DFT results

La2PtGa(010) slab [P2_1/m], 6.5-Å-thick slab / GGA-PBEsol / D(E) averaged from about 0.2 eV below to about 0.2 eV above EF: 1.159 states/eV per atom
PbSiC2 [Amm2] / SCAN / D(E) averaged from about 0.4 eV below to about 0.4 eV above EF: 0.218 states/eV per atom
Hf2Ti2VSe10 [C2/m], 2D sheet, 1L / r2SCAN+D3(BJ)-ATM / D(E) averaged from about 0.2 eV below to about 0.2 eV above EF: 0.253 states/eV per atom / spin polarization ratio near the Fermi energy: 62.54 % / maximum local spin moment: 1.448 μB
CaAs2(001) slab [Pnma], 10.4-Å-thick slab / HSE (remark: doubtful: it includes the strain energy of another functional's geometry) / E_surf: 0.71 J/m^2